Computed values

| Compound | System | Theory | Result |
|---|---|---|---|
| the first transition state in the aqueous cleavage of the Ga-As bond of Ga(OH)2(H2O)-AsH2 (a cluster model of GaAs) by HF | 1 further explicit water, etchant at 1 mol/L, a path on which the metal first binds the new group; at this point: Ga-F forms and 2 H transfers | B3LYP-D4/C-PCM | distance between the central Ga and the leaving As 2.432 Å; imag. freq. (abs. value) 236 cm-1; incipient Ga–F bond length 2.300 Å; ∠(forming bond, bond to LG) 90 degrees |
| second transition state for Ga–As bond cleavage in GaCl₂(H₂O)-AsH₂ (GaAs cluster model) by HBr in aqueous solution | 3 further explicit waters, etchant at 1 mol/L, its parts already together, a path on which the metal first binds the new group; at this point: H transfer | B3LYP-D4/C-PCM | distance between the central Ga and the leaving As 2.439 Å; imag. freq. (abs. value) 808 cm-1 |